DFT results

Within DFT (PBEsol), Ti2Pt2InSb (space group I-42d) (+2.4% (001) biaxial strain) (remark: doubtful) is found to have an electron effective mass of 0.77 electron masses.